DFT results

Hf0.5Zr0.5O2:Y,P (6.25 and 6.25 cat%, respectively) in the monoclinic P21/c phase, zero stress, one Hf14Zr14Y2P2O64 special quasirandom structure (SQS)
functional: r²SCAN+rVV10
average Born effective charge of Y: 3.97 e
average Born effective charge of Hf: 5.14 e
average Born effective charge of Zr: 5.22 e
average Born effective charge of P: 4.08 e
average Born effective charge of O: -2.52 e